Formula, Space group, Theory, n-type dopability limit below the conduction-band minimum (CBM) [eV], EF − EV at the p-type doping limit [eV]
Zn2AgBO4, No. 121, "the study of doping limits (r2SCAN, against HSE06's band edges)", 1.205, 0.22